| Compound | Symmetry | Case | Method | Remark | Result |
|---|---|---|---|---|---|
| CdI2-type HfS2 | - | Pb_Hf | G0W0@r2SCAN + r2SCAN+rVV10 relaxation energies | spin-orbit coupling matters here, and is left out; a lower state may be missing; a charge may not be stable; not converged with the cell's size; not checked against measurements | transition level above valence band (0/-1) 0.85 eV |
| rhombohedral perovskite LaAlO3 | - | Ni_Al, net spin 1 μB at charge 0 and 2 μB at charge -1 | HISS | this method missed its lab check | transition level above valence band (0/-1) 1.81 eV; transition level below conduction band (0/-1) 4.35 eV |
| ordered Sc0.125Al0.875N | Cm | Ta_i, an ordered alloy | G0W0@r2SCAN + r2SCAN relaxation energies | a lower state may be missing; not converged with the cell's size; spin-orbit coupling matters here, and is left out; less sure for a partly filled d or f shell; the host's gap may be too narrow; not checked against measurements | transition level above valence band (0/-1) 4.78 eV |
| hafnon (HfSiO4) | - | F_O-Si_Hf, in its lowest form at each charge | r2SCAN meta-GGA | not checked against measurements | transition level above valence band (0/-1) 4.44 eV; pressure coefficient of the transition level's height above the valence band (0/-1) 42 meV/GPa; pressure coefficient of the transition level's depth below the conduction band (0/-1) -17 meV/GPa |
| 4H-SiC | P63mc | Ti_Si-H_i, on the quasi-cubic site of Si, net spin 1 μB at charge 0 and 0 μB at charge -1, in a metastable form at charge 0 | HSE06 hybrid DFT | one charge is never the lowest (negative U) | transition level above valence band (0/-1) 0.73 eV; transition level below conduction band (0/-1) 2.41 eV |
| Dy2O3 | Ia-3 | C on O's site | HSE06 hybrid DFT | an unsure finite-size correction; the host's gap may be too narrow; 4f levels left out | transition level above valence band (+6/+4) 1.37 eV; transition level below conduction band (+6/+4) 4.09 eV |
| ordered Ga0.25Al0.75P | P-43m | W_i, an ordered alloy | DD-RSH-CAM | a lower state may be missing; spin-orbit coupling matters here, and is left out; less sure for a partly filled d or f shell; a charge may not be stable; this method missed its lab check | transition level above valence band (+3/+2) 0.26 eV; transition level below conduction band (+3/+2) 2.20 eV |
| BN | F-43m | Mn on B's site, net spin 3 μB at charge +1 and 4 μB at charge 0, in a metastable form at charge +1 | DD-r2SCAN | - | transition level above valence band (+1/0) 1.87 eV; transition level below conduction band (+1/0) 4.81 eV |
| cubic Y2O3 | Ia-3 | Bi on Y's site, on the Y site with 6 O neighbours at a mean 2.28 Å, net spin 0 μB at charge 0 and 1 μB at charge -1 | DD-r2SCAN | one charge is never the lowest (negative U) | transition level above valence band (0/-1) 5.43 eV; transition level below conduction band (0/-1) 1.39 eV |
| GaAlSb2 | P-4m2 | Cd on Ga's site, an ordered alloy | DD-RSH-CAM | spin-orbit coupling matters here, and is left out; may be too deep; this method missed its lab check | transition level above valence band (0/-1) 0.22 eV; transition level below conduction band (0/-1) 0.94 eV |
| ordered Hf0.5Zr0.5O2 | P-1 | Ce_Zr, an ordered alloy | r2SCAN with HSE06 band edges | less sure for a partly filled d or f shell; the host's gap may be too narrow; not checked against measurements | transition level above valence band (0/-1) 3.76 eV; transition level below conduction band (0/-1) 1.62 eV |
| WO3 | P21/c | Cd_W | HSE06 hybrid DFT | a charge may not be stable; the host's gap is unsure | transition level above valence band (+3/+2) 0.89 eV; transition level below conduction band (+3/+2) 2.28 eV; transition level above valence band (+2/+1) 1.35 eV; transition level below conduction band (+2/+1) 1.81 eV; transition level above valence band (+1/0) 1.44 eV; transition level below conduction band (+1/0) 1.72 eV |
| alpha-quartz SiO2 | P3221 | B_Si-Ge_Si, net spin 1 μB at charge -2 and 0 μB at charge -3, in a metastable form at charge -3 | DD-r2SCAN | one charge is never the lowest (negative U); the pair isn't bound at some charges; an unsure charge correction | transition level above valence band (-2/-3) 9.05 eV; transition level below conduction band (-2/-3) 1.53 eV |
| AlN | - | Ag_Al, net spin 3 μB at charge +1 and 2 μB at charge 0 | DD-r2SCAN | - | transition level above valence band (+1/0) 1.53 eV; transition level below conduction band (+1/0) 5.12 eV |
| MgZn7Se8 | F-43m | Br on Se's site, an ordered alloy, on the 16e site with 3 Zn + 1 Mg neighbours at a mean 2.47 Å | r2SCAN with HSE06 band edges + a hydrogenic model with r2SCAN's band mass | the host's gap may be too narrow; this method missed its lab check | transition level above valence band (+1/0) 2.47 eV; transition level below conduction band (+1/0) 0.02 eV |
| monoclinic HfO2 | - | La_Hf-V_O, in its lowest form at each charge | r2SCAN meta-GGA | not checked against measurements | transition level above valence band (+1/0) 3.16 eV; pressure coefficient of the transition level's height above the valence band (+1/0) 2 meV/GPa; pressure coefficient of the transition level's depth below the conduction band (+1/0) 3 meV/GPa |
| tetragonal PbTiO3 | - | vanadium atom occupying a Pb lattice site | HSE06 hybrid DFT | less sure for a partly filled d or f shell; the host's gap is unsure; this method missed its lab check | transition level above valence band (+3/+1) 1.11 eV; transition level below conduction band (+3/+1) 2.01 eV; transition level above valence band (+1/0) 2.44 eV; transition level below conduction band (+1/0) 0.68 eV; transition level above valence band (0/-1) 2.90 eV; transition level below conduction band (0/-1) 0.21 eV |
| alpha-Al2O3 | - | F_O-V_O, net spin 0 μB at charge -1 and 1 μB at charge -2 | r2SCAN meta-GGA | the same atoms are lower as another defect; this method missed its lab check | transition level above valence band (-1/-2) 7.13 eV; transition level below conduction band (-1/-2) 0.02 eV |
| InSe (monolayer, freestanding) with NO in place of one selenium atom | - | - | rev-vdW-DF2 | such values missed their lab check | transition level above valence band (+2/+1) -0.88 eV; transition level below conduction band (+2/+1) 2.34 eV; transition level relative to the vacuum level (+2/+1) -7.04 eV; transition level above valence band (+1/0) 0.42 eV; transition level below conduction band (+1/0) 1.04 eV; transition level relative to the vacuum level (+1/0) -5.74 eV |
| zinc-blende ZnS | F-43m | Al on Zn's site next to interstitial H, in its lowest form at each charge | r2SCAN meta-GGA | the pair may not be bound; not checked against measurements | transition level above valence band (+2/0) 0.89 eV; pressure coefficient of the transition level's height above the valence band (+2/0) -54 meV/GPa; pressure coefficient of the transition level's depth below the conduction band (+2/0) 112 meV/GPa |
| Si | - | Au_Si-Bi_Si, net spin 3 μB at charge +1 and 2 μB at charge 0, in a metastable form at charge 0 | r2SCAN meta-GGA | the spin is unsure; this method missed its lab check | transition level above valence band (+1/0) 0.07 eV; transition level below conduction band (+1/0) 0.70 eV |
| wurtzite BeO | - | Li_Be-H_i, in its lowest form at each charge | DD-r2SCAN | the pair may not be bound; not checked against measurements | transition level above valence band (0/-2) 7.62 eV; pressure coefficient of the transition level's height above the valence band (0/-2) 18 meV/GPa; pressure coefficient of the transition level's depth below the conduction band (0/-2) 33 meV/GPa |
| added Au atom in a-Si3N4 | - | mean over cells' lowest sites | DD-PBE0 on r2SCAN geometries | not checked against measurements; a learned potential made the glass; the guest binds to a flaw of the glass in some cells; charge or spin leaves the guest in some cells | transition level above valence band (+2/+1) 0.55 eV |
| cubic diamond (C) | - | B_i, net spin 1 μB at charge 0 and 0 μB at charge -1 | r2SCAN meta-GGA | the same atoms are lower as another defect; may be a broken-symmetry spin state; it has rearranged away from the named sites; this method missed its lab check | transition level above valence band (0/-1) 2.49 eV; transition level below conduction band (0/-1) 1.87 eV |